Crystal & Symmetry & Functional & Result & experiment \\
\hline
hexagonal Zr10Si3Sb3 & P-62m & revTPSS & ρ 6.88 g/cc; electronic density of states at the Fermi level N(EF) 0.63 per eV per atom & - \\
Cd2P2Se6 & C2/m & r2SCAN+rVV10 & ρ 5.01 g/cc; ΔE vs. competing phases -86 meV/atom; E_coh 3.01 eV per atom & Cd2P2Se6 (rhombohedral, R-3): density 5.2 g/cm³ (calculated from X-ray cell) \\
clinobarylite (Be2BaSi2O7) & - & r²SCAN & ρ 4.01 g/cc; ΔE vs. competing phases -39 meV/atom; E_coh 6.40 eV per atom & Be2BaSi2O7 (barylite): density 4.027 g/cm³ \\
monoclinic Sn2Zn2As3N & C2 & r2SCAN+rVV10 & ρ 5.88 g/cc; ΔE vs. competing phases 87 meV/atom; E_coh 3.17 eV per atom; electronic density of states at the Fermi level N(EF) 0.00 per eV per atom & - \\
monoclinic AlYSe3 & P2_1/c & r2SCAN+rVV10 & ρ 4.41 g/cc; ΔE vs. competing phases 50 meV/atom; E_coh 4.78 eV per atom & - \\
cubic BiAuBa2 & Fm-3m & r²SCAN & ρ 7.76 g/cc; ΔE vs. competing phases 26 meV/atom; E_coh 3.48 eV per atom & - \\
hexagonal Al2Pt3Ca & P6/mmm & r²SCAN & ρ 10.67 g/cc; ΔE vs. competing phases 9 meV/atom; E_coh 5.50 eV per atom; electronic density of states at the Fermi level N(EF) 0.21 per eV per atom & - \\
BaCa(CO3)2 & P321 & r2SCAN+rVV10 & ρ 3.77 g/cc; ΔE vs. competing phases 2 meV/atom; E_coh 6.18 eV per atom & density 3.62 g/cm³ (paralstonite, X-ray density, X-ray cell) \\